When the anion-first GaInAs2-on-Ga3InAs2Sb2 heterojunction at a strain of +0% is calculated with PBEsol, the barrier strain magnitude is 1.99 %.
When AlGaP2 on Ga2PAs at +0% strain, cation first is calculated with PBEsol, the barrier strain magnitude is 1.74 %.
We ran PBEsol on Al3InAs3Sb on AlGa3Sb4 at +0% strain, cation first and found that its barrier strain magnitude is 3.87 %.
We ran PBEsol on the Al3InAs4-on-Ge7Sn stack (Ge7Sn strain −0.8%, cation-first sequence) and found that its barrier strain magnitude is 0.712 %.
When the AlGaAs2-on-GaAs stack (GaAs strain +0%, cation-first sequence) is calculated with PBEsol, the barrier strain magnitude is 0.132 %.
When the Al4AsSb3-on-GaIn3As4 stack (GaIn3As4 strain +0.8%, cation-first sequence) is calculated with PBEsol, the barrier strain magnitude is 0.152 %.
When the anion-first MgCdSe2-on-In2PAs heterojunction at a strain of +0.5% is calculated with PBEsol, the barrier strain magnitude is 0.0485 %.
We ran PBEsol on In2PAs on AlGaSb2 at −1.8% strain, anion first and found that its barrier strain magnitude is 0.703 %.
We ran PBEsol on the GaInP2-on-GaInAs2 stack (GaInAs2 strain −0.8%, cation-first sequence) and found that its barrier strain magnitude is 2.98 %.
We ran PBEsol on the anion-first GaInPAs-on-Ga3InAs4 heterojunction at a strain of +0.2% and found that its barrier strain magnitude is 0.217 %.
We ran PBEsol on the InAs-on-AlGaSb2 stack (AlGaSb2 strain +0.25%, cation-first sequence) and found that its barrier strain magnitude is 1.04 %.
When the AlAs-on-GaAs stack (GaAs strain −2.5%, cation-first sequence) is calculated with PBEsol, the barrier strain magnitude is 2.76 %.
When InP/GaInAs2 (ε = +0.5%, cation-first stacking, Se–Zn pairs) is calculated with PBEsol, the barrier strain magnitude is 0.423 %.
We ran PBEsol on SiGe3 on Si (ε = +1.4%) and found that its barrier strain magnitude is 1.86 %.
When the anion-first AlIn3P2As2-on-Ga3InAs4 heterojunction at a strain of −0.5% is calculated with PBEsol, the barrier strain magnitude is 2.42 %.
We ran PBEsol on the GaInAsSb-on-InAs stack (InAs strain −0.5%, cation-first sequence) and found that its barrier strain magnitude is 0.622 %.
When GaInP2 on GaAs at +0.9% strain, cation first is calculated with PBEsol, the barrier strain magnitude is 0.936 %.
We ran PBEsol on the AlGaAs2-on-SiGe3 stack (SiGe3 strain −1.2%, cation-first sequence) and found that its barrier strain magnitude is 2.12 %.
We ran PBEsol on anion-first AlP on +1% strained Si and found that its barrier strain magnitude is 0.335 %.
When Al3GaSb4 on GaSb at +0.9% strain, cation first is calculated with PBEsol, the barrier strain magnitude is 0.334 %.
We ran PBEsol on Ga3InAs2Sb2 on Ga3InAs4 at −1.2% strain, cation first and found that its barrier strain magnitude is 4.89 %.
We ran PBEsol on InP on InAs at +0% strain, cation first and found that its barrier strain magnitude is 3.56 %.